[r2SCAN+D3(BJ)] ordered Hf0.5Ti0.5S2 in #11, neutral V_{S} defect (next to 2 Hf and 1 Ti), 36 atoms per supercell: mean outward NN displacement Δr around the defect = 0.321 Å, largest displacement magnitude among host-lattice atoms = 0.361 Å
[DFT-HSE06] Pd5Sn in Cmme: calculated bandgap = 0.00 eV
[DFT-HSE06] PtTiSi2 in #31: mean density of states in a window of roughly ±0.2 eV centred on E_F = 0.284 states/eV per atom
[DFT-PBEsol] Al5Ru6Ta in #12, Ni_{Ru} defect (next to 7 Al, 6 Ru and 1 Ta), substituted fraction x = 1/18: mean density of states in a window of roughly ±0.4 eV centred on E_F = 0.587 states/eV per atom